[r2SCAN] Mn6O6TeF6 (R-3): energy gain of the FM state over the most stable alternative spin configuration = -22.4 meV per magnetic atom
[HSE06] K2CoO3 (Cmcm): calculated band gap = 2.4 eV